First-principles data

According to HSE06, MgAgAs in P4/nmm has an elastic constant C33 of 113.5 GPa, an elastic constant C44 of 34.89 GPa, a Poisson's ratio (Hill average) of 0.315, a longitudinal speed of sound in a polycrystal of 4.370 km/s, a transverse speed of sound in a polycrystal of 2.269 km/s and an elastic Debye temperature of 282.9 K. According to r2SCAN, NbTiSb in P4/nmm has a resistivity times mean free path, ρλ (along c) of 34.79 10⁻¹⁶ Ω m².